First-principles data

DFT-r2SCAN run on tetragonal Y4ScIn5 intermetallic (P4/mmm, No. 123) finished: imaginary part of the dielectric constant due to interband transitions at 0.5 eV = 24, imaginary part of the dielectric constant due to interband transitions at 0.75 eV = 32, imaginary part of the dielectric constant due to interband transitions at 1 eV = 38, imaginary part of the dielectric constant due to interband transitions at 1.25 eV = 38, imaginary part of the dielectric constant due to interband transitions at 1.5 eV = 32, imaginary part of the dielectric constant due to interband transitions at 2 eV = 25
DFT-r2SCAN run on monoclinic Zn7Ga3 intermetallic (C2/m, No. 12) finished: imaginary part of the dielectric constant due to interband transitions at 3 eV = 16, imaginary part of the dielectric constant due to interband transitions at 5 eV = 2.1
DFT-r2SCAN run on NbVW (Imma) finished: imaginary part of the dielectric constant due to interband transitions at 3 eV = 20, imaginary part of the dielectric constant due to interband transitions at 5 eV = 19
DFT-r2SCAN run on orthorhombic Zr2NbRh5 intermetallic (Pbam, No. 55) finished: imaginary part of the dielectric constant due to interband transitions at 0.5 eV = 77, imaginary part of the dielectric constant due to interband transitions at 0.75 eV = 50, imaginary part of the dielectric constant due to interband transitions at 1 eV = 39, imaginary part of the dielectric constant due to interband transitions at 1.25 eV = 32, imaginary part of the dielectric constant due to interband transitions at 1.5 eV = 28, imaginary part of the dielectric constant due to interband transitions at 2 eV = 25
DFT-r2SCAN run on orthorhombic Rh6GaAl5 intermetallic (Cmmm, No. 65) finished: imaginary part of the dielectric constant due to interband transitions at 3 eV = 12, imaginary part of the dielectric constant due to interband transitions at 5 eV = 4.9
DFT-r2SCAN run on rhombohedral calcium niobium nitride CaNbN2 (R-3m, No. 166) finished: imaginary part of the dielectric constant due to interband transitions at 3 eV = 7.2, imaginary part of the dielectric constant due to interband transitions at 5 eV = 5.1
DFT-r2SCAN run on tetragonal TmAu2 intermetallic (I4/mmm, No. 139) finished: imaginary part of the dielectric constant due to interband transitions at 3 eV = 10, imaginary part of the dielectric constant due to interband transitions at 5 eV = 8.5
DFT-r2SCAN run on orthorhombic calcium iridium silicide Ca2Ir5Si4 (Fmmm, No. 69) finished: imaginary part of the dielectric constant due to interband transitions at 0.5 eV = 63, imaginary part of the dielectric constant due to interband transitions at 0.75 eV = 30, imaginary part of the dielectric constant due to interband transitions at 1 eV = 22, imaginary part of the dielectric constant due to interband transitions at 1.25 eV = 22, imaginary part of the dielectric constant due to interband transitions at 1.5 eV = 16, imaginary part of the dielectric constant due to interband transitions at 2 eV = 13
DFT-r2SCAN run on Y3Mg4Au4 (Immm) finished: imaginary part of the dielectric constant due to interband transitions at 3 eV = 5.4, imaginary part of the dielectric constant due to interband transitions at 5 eV = 5.8
DFT-r2SCAN run on LaPd2Sb2 (P4/nmm) finished: imaginary part of the dielectric constant due to interband transitions at 3 eV = 10, imaginary part of the dielectric constant due to interband transitions at 5 eV = 7.8
DFT-r2SCAN run on cubic cobalt palladium selenide Co2PdSe4 (Fd-3m, No. 227) finished: imaginary part of the dielectric constant due to interband transitions at 0.5 eV = 47, imaginary part of the dielectric constant due to interband transitions at 0.75 eV = 31, imaginary part of the dielectric constant due to interband transitions at 1 eV = 11, imaginary part of the dielectric constant due to interband transitions at 1.25 eV = 14, imaginary part of the dielectric constant due to interband transitions at 1.5 eV = 18, imaginary part of the dielectric constant due to interband transitions at 2 eV = 18
DFT-r2SCAN run on Zr2Al4C5 (R-3m) finished: imaginary part of the dielectric constant due to interband transitions at 0.5 eV = 9.8, imaginary part of the dielectric constant due to interband transitions at 0.75 eV = 5.0, imaginary part of the dielectric constant due to interband transitions at 1 eV = 6.7, imaginary part of the dielectric constant due to interband transitions at 1.25 eV = 9.6, imaginary part of the dielectric constant due to interband transitions at 1.5 eV = 9.6, imaginary part of the dielectric constant due to interband transitions at 2 eV = 14
DFT-r2SCAN run on tetragonal Y5AuGa4 intermetallic (P4/mmm, No. 123) finished: imaginary part of the dielectric constant due to interband transitions at 3 eV = 13, imaginary part of the dielectric constant due to interband transitions at 5 eV = 5.3
DFT-r2SCAN run on Nb4GeC2 (Cmcm) finished: imaginary part of the dielectric constant due to interband transitions at 3 eV = 14, imaginary part of the dielectric constant due to interband transitions at 5 eV = 11
DFT-r2SCAN run on tetragonal iridium gallium boride Ir4Ga8B (I4_1/acd, No. 142) finished: imaginary part of the dielectric constant due to interband transitions at 3 eV = 18, imaginary part of the dielectric constant due to interband transitions at 5 eV = 12
DFT-r2SCAN run on orthorhombic YMg4Zn intermetallic (Pmma, No. 51) finished: imaginary part of the dielectric constant due to interband transitions at 3 eV = 8.1, imaginary part of the dielectric constant due to interband transitions at 5 eV = 3.1
DFT-r2SCAN run on tetragonal vanadium nickel silicide VNi9Si2 (P4/mmm, No. 123) finished: imaginary part of the dielectric constant due to interband transitions at 0.5 eV = 44, imaginary part of the dielectric constant due to interband transitions at 0.75 eV = 64, imaginary part of the dielectric constant due to interband transitions at 1 eV = 59, imaginary part of the dielectric constant due to interband transitions at 1.25 eV = 62, imaginary part of the dielectric constant due to interband transitions at 1.5 eV = 54, imaginary part of the dielectric constant due to interband transitions at 2 eV = 34
DFT-r2SCAN run on Ba2PtZn3Ga4 (P-4m2) finished: imaginary part of the dielectric constant due to interband transitions at 3 eV = 9.2, imaginary part of the dielectric constant due to interband transitions at 5 eV = 6.1
DFT-r2SCAN run on monoclinic Ag4ZnGa5 intermetallic (C2/m, No. 12) finished: imaginary part of the dielectric constant due to interband transitions at 3 eV = 8.8, imaginary part of the dielectric constant due to interband transitions at 5 eV = 3.3
DFT-r2SCAN run on LaNi6Ga4 (P-6m2) finished: imaginary part of the dielectric constant due to interband transitions at 0.5 eV = 69, imaginary part of the dielectric constant due to interband transitions at 0.75 eV = 48, imaginary part of the dielectric constant due to interband transitions at 1 eV = 44, imaginary part of the dielectric constant due to interband transitions at 1.25 eV = 33, imaginary part of the dielectric constant due to interband transitions at 1.5 eV = 25, imaginary part of the dielectric constant due to interband transitions at 2 eV = 18
DFT-r2SCAN run on hexagonal Hf4SbAsP2 (P-6m2, No. 187) finished: imaginary part of the dielectric constant due to interband transitions at 3 eV = 13, imaginary part of the dielectric constant due to interband transitions at 5 eV = 9.4
DFT-r2SCAN run on tetragonal La2Ir3PdAl4 intermetallic (P-4m2, No. 115) finished: imaginary part of the dielectric constant due to interband transitions at 0.5 eV = 75, imaginary part of the dielectric constant due to interband transitions at 0.75 eV = 50, imaginary part of the dielectric constant due to interband transitions at 1 eV = 32, imaginary part of the dielectric constant due to interband transitions at 1.25 eV = 23, imaginary part of the dielectric constant due to interband transitions at 1.5 eV = 21, imaginary part of the dielectric constant due to interband transitions at 2 eV = 17
DFT-r2SCAN run on tetragonal Hf5In2Al intermetallic (I4/mmm, No. 139) finished: imaginary part of the dielectric constant due to interband transitions at 3 eV = 15, imaginary part of the dielectric constant due to interband transitions at 5 eV = 11
r²SCAN+rVV10 run on monoclinic Zn(NH3)2Cl (C2/c, No. 15) finished: imaginary part of the dielectric constant due to interband transitions at 0.5 eV = 0.01, imaginary part of the dielectric constant due to interband transitions at 0.75 eV = 0.00, imaginary part of the dielectric constant due to interband transitions at 1 eV = 0.00, imaginary part of the dielectric constant due to interband transitions at 1.25 eV = 0.00, imaginary part of the dielectric constant due to interband transitions at 1.5 eV = 0.01, imaginary part of the dielectric constant due to interband transitions at 2 eV = 0.15
DFT-r2SCAN run on monoclinic nickel zinc germanide Ni8ZnGe2 (C2/m, No. 12) finished: imaginary part of the dielectric constant due to interband transitions at 0.5 eV = 91, imaginary part of the dielectric constant due to interband transitions at 0.75 eV = 57, imaginary part of the dielectric constant due to interband transitions at 1 eV = 39, imaginary part of the dielectric constant due to interband transitions at 1.25 eV = 32, imaginary part of the dielectric constant due to interband transitions at 1.5 eV = 25, imaginary part of the dielectric constant due to interband transitions at 2 eV = 15
DFT-r2SCAN run on hexagonal YCu2 intermetallic (P6/mmm, No. 191) finished: imaginary part of the dielectric constant due to interband transitions at 0.5 eV = 82, imaginary part of the dielectric constant due to interband transitions at 0.75 eV = 61, imaginary part of the dielectric constant due to interband transitions at 1 eV = 41, imaginary part of the dielectric constant due to interband transitions at 1.25 eV = 28, imaginary part of the dielectric constant due to interband transitions at 1.5 eV = 19, imaginary part of the dielectric constant due to interband transitions at 2 eV = 7.2
DFT-r2SCAN run on rhombohedral barium gold tin silicide Ba2Au6SnSi (R-3m, No. 166) finished: imaginary part of the dielectric constant due to interband transitions at 3 eV = 7.4, imaginary part of the dielectric constant due to interband transitions at 5 eV = 4.6
r²SCAN+rVV10 run on monoclinic zirconium telluride ZrTe2 (C2/m, No. 12) finished: imaginary part of the dielectric constant due to interband transitions at 3 eV = 8.2, imaginary part of the dielectric constant due to interband transitions at 5 eV = 8.8
r²SCAN+rVV10 run on orthorhombic thallium barium iodide TlBa3I2 (Immm, No. 71) finished: imaginary part of the dielectric constant due to interband transitions at 3 eV = 3.6, imaginary part of the dielectric constant due to interband transitions at 5 eV = 2.9
DFT-r2SCAN run on tetragonal uranium aluminum silicide UAl2Si (P4/mmm, No. 123) finished: imaginary part of the dielectric constant due to interband transitions at 3 eV = 16, imaginary part of the dielectric constant due to interband transitions at 5 eV = 9.4
DFT-r2SCAN run on Ba2Au4Sn3Sb (P-4m2) finished: imaginary part of the dielectric constant due to interband transitions at 0.5 eV = 78, imaginary part of the dielectric constant due to interband transitions at 0.75 eV = 45, imaginary part of the dielectric constant due to interband transitions at 1 eV = 30, imaginary part of the dielectric constant due to interband transitions at 1.25 eV = 18, imaginary part of the dielectric constant due to interband transitions at 1.5 eV = 15, imaginary part of the dielectric constant due to interband transitions at 2 eV = 13
DFT-r2SCAN run on rhombohedral Ti2AgAl3 intermetallic (R-3m, No. 166) finished: imaginary part of the dielectric constant due to interband transitions at 0.5 eV = 66, imaginary part of the dielectric constant due to interband transitions at 0.75 eV = 42, imaginary part of the dielectric constant due to interband transitions at 1 eV = 32, imaginary part of the dielectric constant due to interband transitions at 1.25 eV = 27, imaginary part of the dielectric constant due to interband transitions at 1.5 eV = 24, imaginary part of the dielectric constant due to interband transitions at 2 eV = 18